Task: estimate the r²SCAN+D3(BJ) result for F_Cl (14-fold site) in YH6Cu3O6Cl3 (P-3m1) (1/6 substitution) (remark: not the ground state).
Answer: theoretical largest spacing between adjacent energy levels near the Fermi level 2.028 eV and theoretical ε(lowest unoccupied) − ε(highest occupied) 1.245 eV

Q: What does r²SCAN give for WTa6Ti (Pm-3)?
A: The electronic density of states near the Fermi level (within about 0.4 eV) is 0.911 states/eV per atom.

Q: What does r²SCAN give for the (100) surface of ZrSnS4 (P21) (6.2 Å film)?
A: The theoretical Eg^dir is 1.958 eV.

Q: What does r²SCAN give for neutral Vac_Ni (site 5 of 5) in Ni5Pd2Pt (Pmm2) (32-atom cell, chemical potentials of the pure elements)?
A: The E_form is 1.1 eV.

Task: estimate the optB88-vdW result for Ti3Ru2Cu (P4/mmm).
Answer: electronic density of states near the Fermi level (within about 0.4 eV) 0.707 states/eV per atom

Task: estimate the rVV10 result for Pt3SnS8 (P2/m).
Answer: electron effective mass m* 0.45 m0

Q: What does r²SCAN give for the (110) surface of Ge2SbTe4 (C2/m) (11.6 Å film)?
A: The mean nearest-neighbour (NN) spacing is 2.758 angstrom, the slab thickness between the outermost nuclei is 11.16 angstrom and the closest atom–atom distance is 2.634 angstrom.

Task: estimate the PBEsol result for Cu3SrGe2 (C2/m).
Answer: lowest optical phonon frequency at Γ (imaginary shown as negative) 60.19 cm^-1

Task: estimate the PBEsol result for Al substituting for Si in Ti3SiN2 (P63/mmc) (1 in 8).
Answer: ΔE_sub 0.2 eV

Q: What does rev-vdW-DF2 give for Ni substituting for Pd in HfPdSi (Pnma) (25% Ni)?
A: The theoretical ε(lowest unoccupied) − ε(highest occupied) is 0.000 eV.

Task: estimate the PBEsol result for the (1 0 1) facet of FeMn2B2 (P4/mbm) (d_slab = 6.4 Å).
Answer: mean nearest-neighbour (NN) spacing 1.971 angstrom, slab thickness between the outermost nuclei 5.862 angstrom and closest atom–atom distance 1.780 angstrom

Q: What does r²SCAN give for the (0 1 0) facet of InCu2Pd3 (Cmmm) (d_slab = 6.2 Å)?
A: The mean nearest-neighbour (NN) spacing is 2.585 angstrom, the slab thickness between the outermost nuclei is 4.520 angstrom and the closest atom–atom distance is 2.544 angstrom.

Task: estimate the r²SCAN+D3(BJ)-ATM+SOC result for neutral Sb_i in Ga3In3P4Sb2 (P1) (36-atom cell, chemical potentials of the pure elements) (remark: doubtful: it includes the strain energy of another functional's geometry).
Answer: E_form 1.9 eV

Q: What does PBEsol give for Ga3Ni2Ca2 (C2/m)?
A: The mean atomic volume is 18 A^3/atom.

Q: What does LDA give for neutral Vac_Ir in AlCoIrMn (F-43m) (32-atom cell, chemical potentials of the pure elements) (remark: doubtful: it includes the strain energy of another functional's geometry)?
A: The E_form is 2.1 eV.

Task: estimate the HSE06 result for the (11-20) facet of Al6CuNiPt2 (P3m1) (d_slab = 4.1 Å).
Answer: theoretical band gap 0.0 eV

Q: What does MS-PBEl give for the (100) surface of CrB-type LaGa (Cmcm) (8.9 Å film) (remark: doubtful: it includes the strain energy of another functional's geometry)?
A: The surface formation energy is 1.0 J/m2.

Q: What does vdW-DF3-opt2 give for the (1 0 0) facet of In3Ru (P4_2/mnm) (d_slab = 7.0 Å)?
A: The theoretical band gap is 0.0 eV.

Task: estimate the r²SCAN+D4 result for Cl_Se (next to 4 Zn) in Zn2CdSe2Te (Cm) (1/12 substitution) (remark: doubtful).
Answer: ΔE_sub 1.3 eV

Task: estimate the r²SCAN result for PbSnRu (Ima2).
Answer: mean Pb–neighbor distance (15 nearest neighbors) 3.292 angstrom

Task: estimate the PBEsol result for the (0 1 0) facet of PbLi2GeS3Se (Cm) (d_slab = 13.8 Å).
Answer: conduction band minimum below the vacuum level 3.2 eV

Q: What does PBEsol give for the (1 1 0) facet of Pt5Fe (P4/mmm) (d_slab = 3.9 Å)?
A: The surface formation energy is 2.3 J/m2.

Task: estimate the PBEsol result for a (100) thin film of Ir2SrSi2 (around 8 Å in thickness, indices relative to the ordered structure's axes).
Answer: electronic density of states near the Fermi level (within about 0.2 eV) 0.564 states/eV per atom

Q: What does HSE06 give for the (11-20) facet of Al3GaN3As (P3m1) (d_slab = 8.2 Å)?
A: The theoretical Eg^dir is 1.017 eV.

Task: estimate the r²SCAN result for W substituting for Zr in ScZr3O (R-3m) (1 in 21).
Answer: electronic density of states near the Fermi level (within about 0.4 eV) 0.924 states/eV per atom

Task: estimate the BEEF-vdW result for Zn_Co in Co3CrMg2S8 (R-3m) (1/6 substitution) (remark: not the ground state; doubtful: the moment doesn't fit the electron count, so bands are partly filled on this k-mesh).
Answer: cell spin magnetic moment 5.223 Bohr magnetons and highest spin moment of any atom 2.769 Bohr magnetons

Task: estimate the LDA result for Cd_Ti in L12 titanium trialuminide (11.1% Cd substitution).
Answer: electronic density of states near the Fermi level (within about 0.4 eV) 0.479 states/eV per atom

Q: What does r²SCAN give for Hf7C2N5 (I4/mmm)?
A: The E_form is -1.7 eV atom⁻¹.

Q: What does r²SCAN give for Mn3ReAl2 (Amm2)?
A: The electronic density of states near the Fermi level (within about 0.4 eV) is 0.685 states/eV per atom and the enthalpy of mixing ΔH_mix from the I4/mmm end members Mn2Al and Re2Al is 19.34 meV/atom.

Q: What does r²SCAN+SOC give for MoW2 (I4/mmm)?
A: The electronic density of states near the Fermi level (within about 0.2 eV) is 0.435 states/eV per atom and the mean Fermi speed is 7.279 10⁵ m/s.

Q: What does r²SCAN+rVV10 give for Pt3Zn5V (Imm2)?
A: The E_form is -0.4 eV atom⁻¹.

Task: estimate the rVV10 result for a two-dimensional (2D) nanosheet of Te2SeO7 (Pmn2_1) (1 layer thick).
Answer: E_vac − E_VBM 8.3 eV